Relaxed structures from a DFT study of these cases:
- Si on Ga's site with added H near the interface of Al2O3 on GaN(0001)
- Si on Ga's site near the interface of Al2O3 on GaN(0001)

They can include metastable forms and reference structures, such as a clean host or a free molecule. Learned potentials proposed many of the starting structures, and made any amorphous part.

A periodic cell (Al52Ga74H5N75O79Si, charge +2), relaxed in r2SCAN:
286
Lattice="11.4785 0 0 -0.4415 11.47 0 -0.3313 -0.3754 23.6772" pbc="T T T"
N 7.85 5.496 0.046
N 0.784 10.086 0.037
N 8.733 2.457 0.108
N 2.518 4.005 0.083
N 10.945 4.787 0.123
N 6.53 0.171 0.232
N 0.331 1.69 0.184
N 4.737 6.267 0.177
N 1.685 7.052 0.24
N 6.955 8.553 0.16
N 3.893 9.365 0.201
N 10.026 7.824 0.281
N 9.141 10.885 0.281
Ga 5.154 1.486 0.659
Ga 2.154 2.197 0.688
Ga 7.347 3.736 0.659
Ga 4.305 4.468 0.742
Ga 2.533 10.628 0.728
Ga 8.291 0.734 0.835
Ga 10.466 3.009 0.752
Ga 1.216 5.238 0.79
Ga 9.564 5.998 0.789
Ga 6.546 6.746 0.763
Ga 3.473 7.572 0.814
Ga 0.329 8.336 0.77
Ga 5.664 9.829 0.816
Ga 10.949 11.342 0.762
Ga 8.678 9.08 0.872
N 5.181 1.442 2.666
N 2.109 2.205 2.676
N 10.503 2.965 2.716
N 7.396 3.727 2.672
N 4.299 4.497 2.717
N 6.517 6.785 2.735
N 0.334 8.3 2.714
N 2.509 10.62 2.738
N 10.935 11.378 2.725
N 8.282 0.691 2.772
N 1.221 5.27 2.753
N 9.606 6.009 2.76
N 3.415 7.572 2.778
N 8.728 9.081 2.816
N 5.643 9.856 2.768
Ga 3.43 0.945 3.317
Ga 0.355 1.696 3.34
Ga 5.64 3.225 3.31
Ga 2.546 3.981 3.349
Ga 7.829 5.495 3.345
Ga 0.737 10.077 3.27
Ga 6.506 0.191 3.354
Ga 8.725 2.484 3.356
Ga 10.935 4.738 3.372
Ga 4.751 6.277 3.35
Ga 1.648 7.05 3.367
Ga 10.057 7.786 3.353
Ga 6.954 8.56 3.383
Ga 3.865 9.369 3.35
Ga 9.163 10.885 3.378
N 6.527 0.187 5.316
N 3.465 1.004 5.297
N 0.375 1.656 5.31
N 8.75 2.466 5.319
N 5.662 3.273 5.281
N 2.532 4.01 5.318
N 10.942 4.728 5.334
N 7.851 5.532 5.305
N 4.722 6.322 5.313
N 7.006 8.569 5.335
N 3.887 9.376 5.328
N 0.567 9.845 5.298
N 9.194 10.869 5.335
N 1.542 7.141 5.384
N 10.165 7.791 5.378
H 1.579 9.862 5.406
Ga 5.265 1.527 5.948
Ga 4.312 4.52 5.93
Ga 11.364 -0.078 6.003
Ga 8.302 0.685 5.961
Ga 2.104 2.228 5.991
Ga 10.517 2.939 5.978
Ga 7.43 3.75 5.951
Ga 1.202 5.248 5.997
Ga 9.605 5.978 5.974
Ga 6.52 6.79 5.953
Ga 3.413 7.591 5.974
Si 0.269 8.208 5.987
Ga 8.764 9.09 5.978
Ga 5.722 9.859 5.959
Ga 3.025 10.831 6.165
N 0.341 8.295 7.758
N -0.056 -0.107 7.932
N 8.306 0.662 7.908
N 5.187 1.451 7.891
N 2.105 2.202 7.94
N 10.531 2.937 7.933
N 7.426 3.735 7.896
N 4.317 4.511 7.867
N 9.611 6.007 7.911
N 6.542 6.812 7.89
N 3.421 7.578 7.902
N 8.776 9.083 7.913
N 5.643 9.879 7.899
N 1.215 5.258 7.951
N 2.575 10.643 7.962
Ga 8.746 2.446 8.549
Ga 5.648 3.243 8.515
Ga 4.774 6.294 8.498
Ga 6.987 8.607 8.527
Ga 6.528 0.203 8.569
Ga 3.441 0.981 8.643
Ga 0.359 1.667 8.644
Ga 2.579 3.984 8.556
Ga 10.904 4.731 8.592
Ga 7.841 5.521 8.568
Ga 1.681 7.041 8.564
Ga 10.051 7.77 8.576
Ga 3.901 9.337 8.59
Ga 0.797 10.076 8.578
Ga 9.2 10.874 8.584
N 5.639 3.253 10.43
N 4.783 6.32 10.41
N 6.998 8.664 10.445
N 6.497 0.246 10.504
N 8.749 2.447 10.478
N 2.606 3.978 10.505
N 7.82 5.534 10.518
N 1.693 7.035 10.526
N 10.088 7.752 10.51
N 3.868 9.369 10.497
N 0.813 10.002 10.526
N 9.23 10.881 10.514
N 3.409 0.93 10.562
N 0.357 1.629 10.624
N 10.88 4.737 10.551
Ga 1.226 5.217 11.008
Ga 7.402 3.718 11.059
Ga 4.385 4.555 11.081
Ga 6.514 6.865 11.082
Ga 3.491 7.579 11.098
Ga 8.784 9.106 11.092
Ga 5.651 9.923 11.087
Ga 8.293 0.665 11.185
Ga 5.167 1.522 11.189
Ga 2.129 2.219 11.227
Ga 10.482 2.921 11.157
Ga 2.544 10.606 11.211
Ga 9.542 6.017 11.281
Ga 0.345 8.235 11.259
Ga -0.499 11.262 11.29
H 8.332 0.586 12.715
O 1.108 5.042 12.832
O 6.583 7.396 12.833
O 4.798 1.94 12.946
O 7.323 3.363 12.871
O 4.787 4.784 12.91
O 3.874 7.502 12.89
O 9.086 8.952 12.908
O 5.331 10.005 12.886
O 1.837 2.468 13.049
O 10.399 3.009 13.078
O 9.039 6.133 13.123
O 0.234 7.851 13.144
O -0.231 10.694 13.068
O 2.553 10.829 13.078
Al 8.142 7.675 13.67
Al 5.608 3.312 13.752
Al 0.508 3.607 13.803
Al 5.291 8.39 13.819
Al 8.73 2.905 13.893
Al 4.032 6.062 13.925
Al 0.847 6.386 13.946
Al 4.155 10.91 13.951
Al 10.572 9.199 14.076
Al 1.134 11.135 14.306
Al 2.841 2.403 14.536
O 8.657 1.331 14.744
O -0.281 5.23 14.822
O 2.433 6.195 14.764
Al 9.345 5.738 14.912
O 6.966 8.63 14.85
O 5.544 0.475 15.013
O 4.118 3.609 14.986
O 4.241 9.428 14.973
O 5.086 6.866 15.059
O 9.654 7.626 15.091
O 3.057 0.732 15.195
O 0.419 0.779 15.172
O 6.658 2.983 15.223
O 8.983 4.021 15.185
O 0.705 9.615 15.221
O 9.44 10.248 15.203
Al 10.144 0.504 15.373
O 1.36 3.145 15.363
Al 7.031 1.178 15.595
O 7.534 5.951 15.637
Al 7.959 9.649 15.943
Al 6.504 7.324 16.128
Al 7.462 4.231 16.286
Al 4.51 0.843 16.5
Al 2.422 6.5 16.512
Al 0.621 1.982 16.639
Al -0.155 5.076 16.634
O 7.263 11.105 16.565
Al 4.338 3.971 16.719
Al 4.07 9.167 16.664
O 10.326 1.453 16.841
O 2.59 8.222 16.849
O 0.739 6.525 16.879
Al 0.972 9.089 16.885
O 9.73 5.83 16.959
Al 9.619 7.614 17.019
O 7.97 8.276 17.078
O 6.148 1.45 17.209
O 3.806 2.371 17.261
O 5.327 8.061 17.349
O 5.916 4.538 17.355
O 3.218 5.214 17.418
O 10.759 8.91 17.43
O -0.001 3.569 17.514
O 3.974 10.761 17.463
O 8.497 3.827 17.772
Al 9.548 2.462 18.031
Al 7.14 0.375 18.085
O 1.518 1.402 18.119
O 1.549 9.855 18.472
Al 9.051 5.364 18.698
O 8.487 1.193 18.768
Al 3.268 2.315 18.942
O 9.69 7.226 19.006
Al 5.063 7.68 19.061
Al 10.262 9.312 19.11
Al 1.525 -0.022 19.203
Al 5.879 4.639 19.18
O 5.899 10.802 19.257
O -0.637 11.028 19.304
Al 0.3 3.475 19.389
O 2.124 3.678 19.364
Al 2.917 5.322 19.375
O 4.638 6.014 19.428
O 3.74 8.817 19.436
O 8.675 10.125 19.376
Al 4.086 10.658 19.361
O 10.558 2.202 19.504
O 10.691 4.961 19.468
O 1.66 6.645 19.456
O 3.386 0.608 19.61
Al 1.936 8.449 19.648
Al 9.857 0.507 19.683
O 4.791 3.275 19.66
O 7.518 5.207 19.704
Al -0.204 6.672 19.819
O 6.485 8.096 19.944
Al 7.1 9.69 19.868
O 0.103 8.513 20.083
O 1.569 -0.279 21.141
O 0.523 3.618 21.322
O 3.027 5.143 21.311
O 3.972 10.626 21.338
O 9.318 0.633 21.419
O 6.715 2.082 21.351
Al 5.223 2.941 21.53
O 5.79 4.767 21.546
O 2.028 8.647 21.477
O 3.401 2.288 21.57
O 8.947 3.859 21.586
Al 7.585 5.128 21.633
O 10.778 6.325 21.566
O 7.222 9.758 21.644
Al 3.158 0.461 21.663
O 8.002 6.915 21.729
Al 0.463 9.59 21.747
O 4.818 7.644 21.762
O 10.015 9.261 21.753
Al 8.336 2.133 21.888
Al 2.225 3.643 21.856
Al 10.595 4.522 21.902
Al 6.616 8.068 21.882
Al 4.465 5.897 21.98
Al 3.653 9.005 22.007
Al 9.609 7.524 22.126
Al 8.749 10.476 22.13
H -0.017 1.302 22.839
H 6.232 -0.235 22.887
H 1.373 6.688 22.895
N 3.083 0.509 23.66
N 5.252 2.865 23.661

A periodic cell (Al52Ga74H5N75O79Si, charge +2), relaxed in r2SCAN:
286
Lattice="11.4785 0 0 -0.4415 11.47 0 -0.3313 -0.3754 23.6772" pbc="T T T"
N 0.802 10.096 0.037
N 8.744 2.463 0.117
N 2.53 4.011 0.071
N 10.955 4.791 0.129
N 7.866 5.502 0.052
N 6.545 0.176 0.233
N 0.341 1.692 0.192
N 4.755 6.269 0.176
N 1.693 7.063 0.246
N 6.971 8.557 0.161
N 3.912 9.369 0.189
N 10.046 7.835 0.298
N 9.16 10.893 0.291
Ga 5.166 1.489 0.66
Ga 2.165 2.202 0.684
Ga 7.357 3.742 0.669
Ga 4.316 4.469 0.739
Ga 2.555 10.634 0.726
Ga 8.305 0.737 0.845
Ga 10.479 3.013 0.761
Ga 1.23 5.244 0.785
Ga 9.579 6.007 0.799
Ga 6.561 6.753 0.768
Ga 3.491 7.578 0.804
Ga 0.349 8.36 0.795
Ga 5.678 9.833 0.816
Ga 10.971 11.342 0.785
Ga 8.69 9.088 0.883
N 5.194 1.446 2.662
N 2.117 2.212 2.668
N 10.51 2.975 2.723
N 7.406 3.736 2.683
N 4.311 4.495 2.712
N 1.232 5.275 2.747
N 6.536 6.791 2.74
N 0.368 8.336 2.741
N 2.552 10.629 2.708
N 10.964 11.376 2.744
N 8.299 0.694 2.78
N 9.624 6.028 2.773
N 3.443 7.569 2.758
N 8.743 9.088 2.826
N 5.665 9.857 2.763
Ga 3.44 0.95 3.321
Ga 0.364 1.703 3.344
Ga 5.646 3.221 3.318
Ga 2.556 3.983 3.344
Ga 4.769 6.274 3.342
Ga 1.68 7.054 3.341
Ga 3.886 9.365 3.349
Ga 0.809 10.114 3.345
Ga 6.516 0.192 3.355
Ga 8.733 2.487 3.361
Ga 10.948 4.748 3.373
Ga 7.845 5.504 3.353
Ga 10.089 7.811 3.354
Ga 6.968 8.568 3.396
Ga 9.186 10.89 3.388
N 6.527 0.185 5.312
N 3.414 0.937 5.29
N 0.358 1.668 5.313
N 8.747 2.466 5.326
N 5.644 3.233 5.287
N 2.529 4.013 5.315
N 10.944 4.746 5.341
N 7.871 5.538 5.319
N 4.745 6.302 5.308
N 1.587 7.145 5.347
N 3.886 9.362 5.31
N 0.778 9.981 5.336
N 10.246 7.854 5.392
N 7.008 8.58 5.354
N 9.196 10.87 5.351
Ga 5.19 1.45 5.934
Ga 7.412 3.736 5.938
Ga 4.314 4.503 5.919
Ga 6.528 6.795 5.947
Ga 3.445 7.59 5.941
Si 0.409 8.34 5.854
Ga 5.659 9.876 5.942
Ga 8.293 0.68 5.96
Ga 2.105 2.212 5.966
Ga 10.512 2.947 5.973
Ga 1.208 5.268 5.981
Ga 9.635 6.022 5.959
Ga 8.777 9.092 5.97
Ga 2.575 10.631 5.952
Ga 10.95 11.373 5.983
N 0.502 8.409 7.661
H 10.985 8.535 7.844
N -0.071 -0.112 7.936
N 8.301 0.643 7.915
N 5.179 1.449 7.88
N 2.089 2.206 7.926
N 10.512 2.94 7.935
N 7.396 3.7 7.89
N 4.301 4.513 7.863
N 1.189 5.272 7.945
N 9.562 5.963 7.915
N 6.527 6.807 7.897
N 3.404 7.581 7.884
N 8.768 9.059 7.936
N 5.624 9.887 7.89
N 2.568 10.659 7.894
Ga 8.733 2.429 8.547
Ga 5.613 3.223 8.504
Ga 2.562 3.982 8.539
Ga 4.747 6.296 8.49
Ga 6.913 8.622 8.525
Ga 3.864 9.37 8.536
Ga 6.509 0.207 8.558
Ga 3.438 0.959 8.578
Ga 0.345 1.671 8.628
Ga 10.894 4.719 8.6
Ga 7.763 5.454 8.566
Ga 1.684 7.031 8.566
Ga 0.864 10.184 8.608
Ga 9.198 10.874 8.606
Ga 9.614 7.597 8.803
N 5.613 3.249 10.426
N 4.761 6.322 10.406
N 6.97 8.667 10.45
N 6.473 0.252 10.499
N 3.386 0.921 10.525
N 8.732 2.444 10.479
N 2.585 3.981 10.49
N 7.797 5.527 10.525
N 1.665 7.039 10.52
N 3.839 9.375 10.464
N 0.787 10.002 10.539
N 9.208 10.879 10.537
N 0.335 1.623 10.614
N 10.858 4.735 10.561
N 10.019 7.733 10.607
Ga 1.21 5.214 11.009
Ga 7.374 3.7 11.056
Ga 4.364 4.555 11.074
Ga 6.487 6.865 11.093
Ga 3.475 7.593 11.085
Ga 5.608 9.933 11.078
Ga 8.26 0.671 11.192
Ga 5.128 1.519 11.178
Ga 2.112 2.212 11.193
Ga 10.466 2.91 11.161
Ga 8.722 9.141 11.165
Ga 2.531 10.608 11.209
Ga 0.327 8.237 11.265
Ga -0.517 11.265 11.308
Ga 9.512 5.964 11.353
H 8.295 0.581 12.721
O 1.098 5.04 12.83
O 6.578 7.402 12.841
O 4.752 1.946 12.947
O 7.312 3.351 12.869
O 4.785 4.787 12.903
O 3.875 7.519 12.877
O 5.302 10.025 12.879
O 1.833 2.455 13.015
O 9.057 8.955 12.955
O 10.394 3.012 13.082
O 0.213 7.837 13.137
O -0.251 10.686 13.082
O 2.532 10.815 13.07
O 9.02 6.115 13.164
Al 8.125 7.661 13.709
Al 5.603 3.308 13.754
Al 0.522 3.592 13.797
Al 5.281 8.418 13.821
Al 8.721 2.91 13.904
Al 4.043 6.077 13.908
Al 0.848 6.383 13.949
Al 4.127 10.942 13.966
Al 10.56 9.191 14.106
Al 1.127 11.103 14.315
Al 2.877 2.374 14.476
O 8.67 1.33 14.745
O 2.445 6.193 14.744
O -0.265 5.229 14.84
O 6.955 8.64 14.862
O 5.564 0.488 15.01
O 4.132 3.591 14.98
Al 9.357 5.738 14.952
O 4.242 9.451 14.978
O 5.077 6.879 15.061
O 9.643 7.632 15.105
O 3.098 0.703 15.161
O 0.445 0.755 15.201
O 6.671 2.984 15.216
O 8.975 4.028 15.192
O 0.696 9.571 15.218
O 9.443 10.26 15.227
O 1.399 3.117 15.327
Al 10.163 0.516 15.386
Al 7.048 1.182 15.598
O 7.533 5.965 15.654
Al 7.958 9.658 15.951
Al 6.495 7.335 16.139
Al 7.454 4.237 16.287
Al 4.531 0.855 16.504
Al 2.46 6.524 16.486
Al 0.654 2.013 16.637
O 7.265 11.112 16.573
Al 4.326 3.969 16.712
Al -0.113 5.138 16.651
Al 4.088 9.191 16.672
O 10.342 1.529 16.817
O 0.752 6.638 16.811
O 2.631 8.231 16.845
Al 0.961 8.999 16.877
O 9.751 5.841 16.958
Al 9.6 7.624 17.046
O 7.957 8.286 17.089
O 6.166 1.467 17.212
O 3.812 2.368 17.264
O 5.907 4.537 17.349
O 3.2 5.215 17.401
O 5.333 8.074 17.358
O 10.74 8.92 17.436
O 0.105 3.63 17.503
O 3.997 10.779 17.474
O 8.5 3.843 17.772
Al 9.523 2.463 18.033
Al 7.14 0.378 18.091
O 1.53 1.412 18.122
O 1.541 9.833 18.456
Al 9.058 5.37 18.706
O 8.496 1.189 18.767
Al 3.287 2.317 18.954
O 9.682 7.217 19.006
Al 5.071 7.688 19.07
Al 10.281 9.342 19.113
Al 1.545 -0.028 19.185
Al 5.884 4.641 19.178
O 5.914 10.805 19.267
O -0.623 11.051 19.297
Al 0.319 3.489 19.376
O 2.149 3.682 19.383
Al 2.921 5.334 19.375
O 4.642 6.017 19.41
O 1.653 6.649 19.435
O 3.747 8.823 19.442
O 8.691 10.137 19.383
Al 4.103 10.662 19.375
O 10.562 2.226 19.479
O 10.703 4.971 19.457
O 3.396 0.604 19.605
Al 1.938 8.453 19.647
Al 9.873 0.524 19.691
O 4.812 3.27 19.66
O 7.523 5.211 19.705
Al -0.211 6.68 19.831
O 6.499 8.102 19.946
Al 7.119 9.694 19.875
O 0.101 8.515 20.085
O 1.583 -0.284 21.133
O 0.53 3.626 21.314
O 3.036 5.161 21.307
O 3.983 10.629 21.337
O 9.337 0.645 21.424
O 6.732 2.082 21.35
Al 5.239 2.941 21.535
O 5.8 4.772 21.544
O 2.035 8.643 21.474
O 3.413 2.292 21.56
O 8.957 3.863 21.586
Al 7.596 5.133 21.638
O 10.782 6.326 21.57
O 7.242 9.764 21.649
Al 3.166 0.464 21.665
O 8.018 6.92 21.734
Al 2.236 3.65 21.842
O 4.833 7.644 21.754
O 10.029 9.268 21.762
Al 0.476 9.595 21.757
Al 8.347 2.139 21.9
Al 10.605 4.524 21.911
Al 6.632 8.073 21.888
Al 4.478 5.9 21.985
Al 3.664 9.005 22
Al 9.623 7.532 22.143
Al 8.767 10.486 22.142
H -0.016 1.296 22.847
H 6.251 -0.229 22.888
H 1.369 6.708 22.902
N 3.096 0.517 23.652
N 5.267 2.869 23.658

A periodic cell (Al52Ga74H5N75O79Si, charge +1, net moment 1 μB), relaxed in r2SCAN:
286
Lattice="11.4785 0 0 -0.4415 11.47 0 -0.3313 -0.3754 23.6772" pbc="T T T"
N 7.817 5.472 0.008
N 0.803 10.108 0.009
N 8.731 2.46 0.105
N 2.52 3.995 0.067
N 10.963 4.748 0.07
N 6.918 8.548 0.13
N 6.527 0.167 0.229
N 0.337 1.668 0.186
N 4.743 6.254 0.172
N 1.711 7.029 0.206
N 3.885 9.355 0.191
N 9.146 10.922 0.256
N 10.029 7.821 0.41
Ga 5.146 1.479 0.668
Ga 2.156 2.189 0.695
Ga 7.326 3.715 0.668
Ga 4.302 4.455 0.746
Ga 9.538 5.863 0.712
Ga 0.448 8.373 0.727
Ga 2.546 10.635 0.748
Ga 8.28 0.746 0.845
Ga 10.477 2.98 0.753
Ga 1.219 5.223 0.781
Ga 6.541 6.739 0.767
Ga 3.489 7.56 0.826
Ga 8.58 9.176 0.812
Ga 5.637 9.832 0.826
Ga 10.963 11.329 0.794
Ga 10.031 7.778 2.602
N 5.175 1.431 2.663
N 2.105 2.199 2.671
N 10.502 2.956 2.712
N 7.385 3.72 2.672
N 4.298 4.484 2.712
N 1.217 5.27 2.742
N 9.59 5.943 2.686
N 6.523 6.781 2.729
N 0.377 8.325 2.691
N 2.52 10.609 2.728
N 10.954 11.348 2.749
N 8.283 0.684 2.774
N 3.415 7.554 2.773
N 8.689 9.109 2.757
N 5.642 9.845 2.765
Ga 3.423 0.933 3.344
Ga 5.629 3.205 3.333
Ga 6.501 0.181 3.369
Ga 0.354 1.685 3.357
Ga 8.721 2.479 3.367
Ga 2.543 3.973 3.357
Ga 10.942 4.727 3.38
Ga 7.821 5.487 3.359
Ga 4.752 6.261 3.359
Ga 1.65 7.043 3.394
Ga 6.946 8.555 3.407
Ga 3.866 9.352 3.377
Ga 0.781 10.081 3.403
Ga 9.174 10.884 3.398
H 10.268 7.882 4.592
N 6.519 0.177 5.319
N 3.405 0.919 5.307
N 0.354 1.653 5.319
N 8.741 2.467 5.325
N 5.639 3.222 5.296
N 2.525 4.005 5.321
N 10.942 4.739 5.334
N 7.867 5.532 5.312
N 4.743 6.294 5.315
N 3.877 9.352 5.329
N 9.187 10.871 5.345
N 1.557 7.15 5.403
N 7 8.578 5.35
N 0.756 9.94 5.408
N 10.232 7.852 5.606
Ga 4.312 4.495 5.938
Ga 8.283 0.686 5.972
Ga 5.183 1.441 5.955
Ga 2.1 2.203 5.984
Ga 10.511 2.936 5.986
Ga 7.406 3.733 5.96
Ga 1.206 5.258 6.012
Ga 9.616 5.962 6.02
Ga 6.529 6.792 5.966
Ga 3.442 7.579 5.971
Ga 8.725 9.135 6.039
Ga 5.649 9.869 5.971
Ga 2.564 10.616 5.992
Ga 10.94 11.363 6.017
Si 0.419 8.333 6.073
N 0.377 8.315 7.832
N 8.297 0.665 7.922
N 5.178 1.446 7.898
N 2.097 2.197 7.94
N 10.522 2.945 7.942
N 7.418 3.739 7.908
N 4.317 4.508 7.877
N 9.612 6.012 7.943
N 6.547 6.812 7.904
N 3.433 7.571 7.907
N 5.641 9.878 7.914
N 2.538 10.624 7.928
N -0.072 -0.107 7.958
N 1.215 5.261 7.966
N 8.769 9.093 7.96
Ga 5.638 3.228 8.517
Ga 4.777 6.292 8.504
Ga 6.973 8.611 8.548
Ga 6.514 0.204 8.573
Ga 3.43 0.933 8.593
Ga 0.351 1.667 8.642
Ga 8.739 2.449 8.557
Ga 2.578 3.973 8.553
Ga 10.909 4.731 8.608
Ga 7.837 5.521 8.585
Ga 1.702 7.038 8.59
Ga 10.063 7.781 8.597
Ga 3.876 9.363 8.556
Ga 0.804 10.1 8.628
Ga 9.193 10.889 8.614
N 5.635 3.248 10.443
N 4.786 6.32 10.421
N 6.487 0.255 10.517
N 3.402 0.917 10.542
N 8.746 2.449 10.492
N 2.607 3.974 10.507
N 7.817 5.532 10.539
N 10.085 7.754 10.534
N 6.992 8.665 10.471
N 3.86 9.375 10.486
N 9.22 10.888 10.548
N 0.345 1.627 10.628
N 10.88 4.737 10.57
N 1.7 7.031 10.554
N 0.801 10.007 10.574
Ga 1.23 5.211 11.012
Ga 7.397 3.714 11.064
Ga 4.383 4.555 11.078
Ga 6.513 6.867 11.096
Ga 3.498 7.59 11.095
Ga 8.779 9.11 11.108
Ga 5.636 9.929 11.081
Ga 8.279 0.671 11.202
Ga 5.139 1.521 11.189
Ga 2.124 2.207 11.193
Ga 10.48 2.92 11.163
Ga 2.542 10.605 11.217
Ga 9.543 6.016 11.29
Ga 0.346 8.233 11.272
Ga -0.505 11.268 11.318
H 8.305 0.607 12.734
O 1.112 5.026 12.839
O 7.322 3.35 12.883
O 4.807 4.79 12.913
O 6.588 7.391 12.856
O 3.899 7.525 12.893
O 9.088 8.959 12.931
O 5.332 10.024 12.889
O 4.744 1.958 12.967
O 1.842 2.44 13.021
O 10.411 3.002 13.099
O 9.043 6.134 13.144
O -0.238 10.705 13.108
O 2.553 10.816 13.091
O 0.229 7.842 13.159
Al 8.149 7.676 13.681
Al 5.617 3.316 13.756
Al 0.542 3.577 13.79
Al 5.303 8.415 13.817
Al 8.74 2.91 13.902
Al 4.064 6.078 13.908
Al 0.86 6.38 13.939
Al 4.154 10.929 13.96
Al 10.579 9.201 14.088
Al 1.145 11.104 14.33
Al 2.905 2.373 14.461
O 2.46 6.189 14.736
O 8.677 1.338 14.765
O -0.261 5.246 14.845
Al 9.364 5.74 14.919
O 6.972 8.637 14.863
O 5.57 0.488 15.012
O 4.139 3.6 14.987
O 4.267 9.447 14.982
O 5.085 6.871 15.083
O 9.637 7.63 15.112
O 3.102 0.716 15.186
O 0.463 0.756 15.225
O 6.668 2.989 15.233
O 8.976 4.037 15.19
O 0.709 9.567 15.228
O 9.454 10.267 15.229
O 1.416 3.125 15.327
Al 10.181 0.525 15.385
Al 7.05 1.189 15.599
O 7.548 5.967 15.688
Al 7.969 9.662 15.943
Al 6.506 7.34 16.139
Al 7.457 4.242 16.291
Al 4.527 0.857 16.499
Al 2.488 6.531 16.465
Al 0.671 2.033 16.633
Al -0.092 5.172 16.642
O 7.261 11.106 16.571
Al 4.325 3.969 16.715
Al 4.106 9.196 16.672
O 10.354 1.565 16.806
O 0.771 6.688 16.782
O 2.662 8.228 16.851
Al 0.962 8.938 16.865
O 9.775 5.843 16.991
Al 9.591 7.621 17.028
O 7.962 8.305 17.102
O 6.163 1.465 17.216
O 3.813 2.37 17.271
O 5.903 4.535 17.361
O 3.19 5.218 17.401
O 5.35 8.081 17.366
O 10.737 8.902 17.434
O 0.132 3.675 17.513
O 4.003 10.78 17.477
O 8.498 3.849 17.781
Al 9.508 2.462 18.026
Al 7.132 0.367 18.084
O 1.525 1.427 18.135
O 1.532 9.814 18.447
O 8.497 1.174 18.75
Al 9.059 5.375 18.716
Al 3.285 2.312 18.956
O 9.677 7.215 19.03
Al 5.063 7.68 19.066
Al 10.278 9.334 19.097
Al 1.545 -0.037 19.166
Al 5.871 4.637 19.186
O 5.915 10.791 19.266
O -0.627 11.049 19.272
Al 0.327 3.481 19.366
O 2.155 3.683 19.378
Al 2.904 5.336 19.368
O 4.624 6.013 19.407
O 1.624 6.648 19.438
O 3.742 8.818 19.439
O 8.699 10.128 19.412
Al 4.101 10.655 19.372
O 10.555 2.229 19.463
O 10.681 4.957 19.539
O 3.393 0.592 19.597
Al 1.933 8.451 19.64
Al 9.877 0.527 19.677
O 4.809 3.257 19.662
O 7.512 5.221 19.706
Al -0.233 6.692 19.866
O 6.495 8.083 19.947
Al 7.118 9.675 19.865
O 0.089 8.53 20.098
O 1.574 -0.29 21.115
O 6.722 2.071 21.34
O 0.536 3.592 21.298
O 3.015 5.157 21.306
O 3.974 10.619 21.336
O 9.337 0.65 21.406
O 3.402 2.277 21.549
Al 5.228 2.927 21.532
O 5.779 4.766 21.521
O 2.027 8.634 21.466
O 8.938 3.856 21.569
Al 7.574 5.125 21.624
O 10.776 6.343 21.615
O 7.232 9.754 21.641
Al 3.154 0.452 21.664
O 4.812 7.633 21.74
Al 0.469 9.592 21.738
Al 2.231 3.635 21.843
Al 10.601 4.508 21.839
O 8.016 6.917 21.763
O 10.015 9.241 21.804
Al 8.335 2.135 21.893
Al 6.61 8.063 21.87
Al 4.459 5.89 21.983
Al 3.65 8.996 22.005
Al 8.76 10.489 22.108
Al 9.609 7.524 22.213
H -0.013 1.269 22.841
H 6.229 -0.239 22.884
H 1.418 6.655 22.862
N 3.084 0.505 23.648
N 5.245 2.853 23.642
